Simulation summary

- rock-salt CaS (Fm-3m), +4.5% shear strain between [110] and [001]: MACE-MPA-0 (machine-learned potential) strain-induced change in total energy 4.762 meV per atom, shear stress 1.449 GPa
- EuRhGe (P213): PBE+U average volume per atom 23.9 Å^3/atom